DFT results

| crystal | space group | method | volume [A^3/atom] |
|---|---|---|---|
| AlAg$_{3}$Ca$_{2}$Ge$_{4}$ | P$\bar{4}$m2 | r2SCAN | 20.3 |
| W$_{2}$AcTlO$_{8}$ | C2/c | r2SCAN | 15.1 |
| YCm$_{5}$N$_{6}$ | C2/m | r2SCAN | 15.8 |
| Ti$_{8}$CN$_{3}$ | C2/m | r2SCAN | 12.6 |
| HfTiZnAl | P4mm | r2SCAN | 17.0 |
| Ga$_{4}$Pd$_{8}$La | I4/mmm | r2SCAN | 16.1 |
| LiTl2SnBr6 | P21/c | r2SCAN+rVV10 | 30.1 |
| LaCr2AmO6 | Pmc21 | r2SCAN+U | 11.6 |
| Fe$_{5}$Sr$_{4}$BaO$_{15}$ | P4/mmm | r2SCAN+U | 11.6 |
| GaCu$_{11}$ | Cmmm | r2SCAN | 11.7 |
| Hf$_{3}$CrSe$_{6}$ | R$\bar{3}$ | r2SCAN | 23.1 |
| NpCe$_{2}$Rb$_{3}$S$_{6}$ | C2/m | r2SCAN+rVV10 | 29.3 |